First-principles data

crystal & symmetry & method & result \\
\hline
Fe3Ir4Ni2Si3 & P-3m1 & MACE-MPA-0 (machine-learned potential) & wavenumber of the lowest-lying optical phonon at the Brillouin zone centre (negative if imaginary) -26.07 cm^-1 \\
YLuSi$_{2}$O$_{7}$ & C2, monoclinic & GGA-PBEsol & wavenumber of the lowest-lying optical phonon at the Brillouin zone centre (negative if imaginary) 102.1 cm^-1; average electronic part of the relative permittivity 3.263 \\